First-principles data

Co1 Nb2 Pt9 in P4/mmm
functional: DFT (r2SCAN)
saturation magnetic polarisation J_s: 0.024 T
spin polarization at E_F: 31 %

Na4 O8 Sc3 V1 in R-3m
functional: r²SCAN+U
scandium electric field gradient (V_zz): 2.61 ×10²¹ V/m²
η of the EFG at Sc: 0.02
unsigned quadrupole coupling constant (QCC) of Sc: 13.9 MHz
highest NQR transition frequency for Sc: 2.98 MHz
vanadium electric field gradient (V_zz): 8.08 ×10²¹ V/m²
η of the EFG at V: 0.02

Cu1 In1 Mg2 in P63/mmc
functional: DFT (r2SCAN)
K_0: 62 GPa

warwickite-type MgFeO(BO3)
functional: r²SCAN+U shifted to the HSE06 gap
long-wavelength refractive index: 1.88
high-frequency relative permittivity: 3.55
refractive index at 589 nm: 1.94
Δn (long-wavelength limit): 0.028
optical birefringence at 589 nm: 0.040
reciprocal dispersive power: 19

N1 Nb3 Ta1 in P2/m
functional: DFT (r2SCAN)
average Bader volume of Ta: 20.0 Å^3
average Bader volume of Nb: 16.0 Å^3
average Bader volume of N: 10.0 Å^3

Ge2 Ru1 Zr1 in Pbam
functional: DFT (r2SCAN)
average Bader volume of Zr: 14.1 Å^3
average Bader volume of Ru: 17.2 Å^3
average Bader volume of Ge: 17.1 Å^3

SrPd2Al in Pmmn
functional: DFT (r2SCAN)
formation energy: -0.79 eV per atom

La2 Pd6 Sb1 in C2/m
functional: DFT (r2SCAN)
unsigned quadrupole coupling constant (QCC) of Sb: 43.1 MHz
highest NQR transition frequency for Sb: 12.8 MHz

Ag7 Ga2 Zn2 in Imm2
functional: DFT (r2SCAN)
formation energy: 0.02 eV per atom

C12H10CdCl2N6S2 in P2/c
functional: r²SCAN+rVV10
valence-band separation E_v1 − E_v2: 0.00 eV

Ce1 H1 S1 in P63/mmc
functional: DFT (r2SCAN)
cerium 5d occupation number per atom: 1.8
cerium 4f occupation number per atom: 1.2
cerium 4f band centre (filled states only, valence band top at zero): -0.49 eV
hydrogen 1s occupation number per atom: 1.1
hydrogen 1s band centre (filled states only, valence band top at zero): -3.74 eV
sulfur 3p occupation number per atom: 4.6

La1 Sr2 Zn3 in Cmmm
functional: DFT (r2SCAN)
small-sphere absorption in water over the 400–700 nm range: 29 μm²/μm³
small-sphere absorption in water over the 700–1350 nm range: 6.5 μm²/μm³